1. Ti2HfN3 (I4/mmm): PET-OMat-S (machine-learned potential) elastic stiffness c44 116.0 GPa, Poisson's ratio (Voigt–Reuss–Hill average) 0.259, v_L (polycrystal) 7.357 km/s, transverse elastic wave velocity in the polycrystal 4.194 km/s, Debye characteristic temperature from elastic data 635.0 K
2. AlRhRuTi (P4mm): r2SCAN meta-GGA (remark: doubtful: differences from other cells or methods may come from unequal k-meshes, smearings or other settings) elastic stiffness c44 105.9 GPa
3. Al3Ga2As4Sb (R3m): MACE-MPA-0 (machine-learned potential) elastic stiffness c44 27.04 GPa
4. Pt6GeGaSi (P-6): PET-MAD-S 1.6 (machine-learned potential) elastic stiffness c44 53.52 GPa, maximum phonon frequency at Γ (simulation cell) 324.1 1/cm, Poisson's ratio (Voigt–Reuss–Hill average) 0.418, v_L (polycrystal) 3.717 km/s, transverse elastic wave velocity in the polycrystal 1.395 km/s, Debye characteristic temperature from elastic data 190.7 K